Computed values

- LaYGa2Al2 in P-3m1, #164: r2SCAN meta-GGA quadrupole coupling size (Al) 1.47 MHz, highest NQR line (Al) 0.442 MHz
- Ca2CuRhO6 in P21/c, #14: r2SCAN meta-GGA quadrupole coupling size (Cu) 4.40 MHz, highest NQR line (Cu) 2.26 MHz, field gradient Vzz (Rh) 5.33 ×10²¹ V/m², field gradient's asymmetry (Rh) 0.32